When Ca2 Pd3 Sn2 [R3m, rhombohedral] is calculated with r²SCAN, the total DOS at the Fermi energy calculated with SOC is 0.58 per eV per atom.

We ran r²SCAN on Ga3 Ru1 Sc3 Sn2 [P6̄2m, hexagonal] and found that its total DOS at the Fermi energy calculated with SOC is 0.26 per eV per atom.

We ran r²SCAN on H3 Pu2 Se1 [P6₃/mmc, hexagonal] and found that its total DOS at the Fermi energy calculated with SOC is 0.74 per eV per atom.

When Ag2 Au1 Ba5 [C2/c, monoclinic] is calculated with r²SCAN, the total DOS at the Fermi energy calculated with SOC is 0.87 per eV per atom.

We ran r²SCAN on Hf5 La1 [P6̄2m, hexagonal] and found that its total DOS at the Fermi energy calculated with SOC is 0.87 per eV per atom and its spin-orbit-corrected cohesive energy E_coh is 5.50 eV per atom.

We ran r²SCAN on Pu2 Zn17 [R3̄m, rhombohedral] and found that its total DOS at the Fermi energy calculated with SOC is 0.41 per eV per atom.

When Co2 Sn5 [C2/c, monoclinic] is calculated with r²SCAN, the total DOS at the Fermi energy calculated with SOC is 0.51 per eV per atom.

We ran r²SCAN on YPt2Ga2 [P4/nmm] and found that its total DOS at the Fermi energy calculated with SOC is 0.46 per eV per atom.

We ran r²SCAN on Au6 Ga1 Zn12 [R3̄, rhombohedral] and found that its total DOS at the Fermi energy calculated with SOC is 0.23 per eV per atom.

When Au6 Ge1 Mg1 [P4/mmm, tetragonal] is calculated with r²SCAN, the total DOS at the Fermi energy calculated with SOC is 0.35 per eV per atom.

We ran r2SCAN+rVV10 on U3ZrSb5 [P63/mcm] and found that its total DOS at the Fermi energy calculated with SOC is 0.61 per eV per atom.

We ran r²SCAN on Ni6 Sn1 Zn1 [P6̄m2, hexagonal] and found that its total DOS at the Fermi energy calculated with SOC is 0.69 per eV per atom.